1. CdHg₂Zn₂Te₅ [R3m]: SevenNet-0 (machine-learned potential) (remark: without LO-TO splitting) highest Γ-point phonon frequency 156 1/cm
2. MnFeCu₂Te₄ [P4̄2m]: AM05 (remark: not the ground state; doubtful: it includes the strain energy of another functional's geometry) ΔE_mix vs. P4̄3m MnCu₃Te₄ and P4̄3m MnFe₃Te₄ -14.54 meV atom⁻¹
3. MgSb2 [Cmce]: HSE06 hybrid DFT (remark: doubtful: it includes the strain energy of another functional's geometry) E_f -0.19 eV per atom
4. Li2O [P42/mnm], (001) surface, 9.2 Å film: HSE06 hybrid DFT surface energy per unit area 1.23 J/m^2
5. Sr₃Pd₇Al₂ [R3̄m]: DFT (PBEsol) E_f -0.75 eV per atom
6. La₄PoTe₃ [Pm3̄m], Sn on the Po site (Sn_Po), sublattice concentration 1/4: vdW-DF2 average DOS within approximately ±0.4 eV of the Fermi level 0.990 states/eV per atom
7. Sb₈Se₃ [C2/m], Te on the Se site (Te_Se) (3-fold site), sublattice concentration 1/9: HSE06+D3(BJ) substitutional energy 0.21 eV
8. WCr₂ [Fd3̄m], neutral W vacancy (V_W), supercell size: 24 atoms: DFT (PBEsol) average outward displacement of the defect's nearest neighbors -0.038 Å, maximum host-atom displacement 0.051 Å